At the ωB97X-D3(BJ) level, gaseous NbCl4(OSiMe3)⁻ (doublet, anion of: tetrachloro(trimethylsiloxo)niobium) shows a Hirshfeld charge q(Nb) of 0.64 e, a lowest Hirshfeld partial charge on any Cl atom of -0.38 e, a maximum Hirshfeld atomic charge q_max(Cl) of -0.31 e, a Hirshfeld charge of the trimethylsilanolate ligand of -0.28 e, a Hirshfeld atomic spin population of niobium of 0.81 and a minimum Cl atomic spin population (Hirshfeld) of 0.05.